Computed values

Within LDA, Li4OBr2 (I4/mmm) is found to have an average electron effective mass of 0.42 m_e.
Within TASK, Li2GeF6 (R3) is found to have an average electron effective mass of 1.44 m_e.
Within HISS, Zn<sub>3</sub>MgTe<sub>4</sub> (P-43m) is found to have an average electron effective mass of 0.14 m_e.
scheelite ZrGeO<sub>4</sub> (-1.5% biaxial strain in the (001) plane) was studied in LDA, where its average electron effective mass equals 0.90 m_e.
Within HSE06, GaLiK<sub>2</sub>F<sub>6</sub> (Fm-3m) (at 10 GPa) is found to have an average electron effective mass of 0.67 m_e.
Within HSE06, MgC<sub>2</sub> (C2/m) is found to have an average electron effective mass of 0.44 m_e.
In2AlSb3 (Cm) was studied in GGA-PBEsol (remark: doubtful: the gap is so narrow that the bands may be inverted), where its average electron effective mass equals 0.02 m_e.
CsRbLi2Br4 (Imm2) (+2.4% shear strain between [100] and [010]) was studied in optPBE-vdW, where its average electron effective mass equals 0.38 m_e.
PbCd<sub>3</sub>S<sub>2</sub>Te<sub>2</sub> (R3m) was studied in HISS+SOC (remark: doubtful), where its average electron effective mass equals 0.25 m_e.
Na<sub>5</sub>H<sub>4</sub>F (R-3m) was studied in GGA-PBEsol, where its average electron effective mass equals 0.50 m_e.
Within GGA-PBEsol, MgCdZnSe3 (Imm2) is found to have an average electron effective mass of 0.11 m_e.
Within LDA, Ti2PtNiGe2 (R3m) is found to have an average electron effective mass of 2.50 m_e.
Within TASK, Ca<sub>2</sub>TeF<sub>2</sub> (P-3m1) is found to have an average electron effective mass of 0.75 m_e.
Within r²SCAN, ZrSiC<sub>2</sub> (P3m1) is found to have an average electron effective mass of 0.33 m_e.
C24H16S2 (P21/c) (at 1 GPa) was studied in rVV10, where its average electron effective mass equals 2.26 m_e.
Within optPBE-vdW, Sr<sub>6</sub>AsP<sub>2</sub>At<sub>3</sub> (C2/c) (remark: doubtful) is found to have an average electron effective mass of 0.19 m_e.
C<sub>18</sub>H<sub>10</sub>Cl<sub>2</sub>As<sub>2</sub> (P2<sub>1</sub>/c) was studied in r²SCAN+D3(BJ), where its average electron effective mass equals 2.33 m_e.
Within v2-sregTM, XeC<sub>2</sub>O<sub>4</sub>F<sub>2</sub> (C2/m) (at 1 GPa) is found to have an average electron effective mass of 2.17 m_e.
Within HSE06, AlSc<sub>3</sub>In<sub>2</sub>N<sub>6</sub> (Pm) is found to have an average electron effective mass of 0.49 m_e.
Sc<sub>2</sub>Sn<sub>3</sub>Se<sub>6</sub> (P-31m) was studied in r²SCAN, where its average electron effective mass equals 0.43 m_e.
Within r²SCAN, VCu<sub>2</sub>NaS<sub>4</sub> (P-42m) (+2.4% uniaxial strain along [110], other dimensions held) is found to have an average electron effective mass of 2.86 m_e.
Within r²SCAN+D3(BJ), Ga<sub>5</sub>In<sub>3</sub>Se<sub>5</sub>S<sub>3</sub> (P3m1) (-0.75% biaxial strain in the (0001) plane) is found to have an average electron effective mass of 0.17 m_e.
CaTiO3 (P4/mbm) was studied in r²SCAN, where its average electron effective mass equals 0.62 m_e.
Within GGA-PBEsol, CuAlSeS (P-4) is found to have an average electron effective mass of 0.16 m_e.
Within r²SCAN, Be<sub>2</sub>Cd<sub>3</sub>STe<sub>4</sub> (Cm) (+3% shear strain between [010] and [100]) is found to have an average electron effective mass of 0.17 m_e.
triclinic FeVAs2O8F2 (No. 2) was studied in GAM (remark: doubtful), where its average electron effective mass equals 2.54 m_e.
Within PBEsol+D3(BJ), Ga<sub>3</sub>Se<sub>2</sub>S (P3m1) (-0.75% biaxial strain in the (0001) plane) is found to have an average electron effective mass of 0.42 m_e.
tetragonal Cs3TaSe4 (I-42m, No. 121) was studied in r²SCAN, where its average electron effective mass equals 0.94 m_e.
HgAlBr4 (P-1) was studied in HSE06+D3(BJ), where its average electron effective mass equals 1.18 m_e.
Within HSE06, ZnSrSi<sub>2</sub>O<sub>6</sub> (R-3) (on the lattice of SrZnC2O6) is found to have an average electron effective mass of 0.45 m_e.
InCuBe<sub>2</sub>Te<sub>4</sub> (I-42m) was studied in TASK, where its average electron effective mass equals 0.34 m_e.
ZrO2 (P3121) was studied in GGA-PBEsol, where its average electron effective mass equals 0.64 m_e.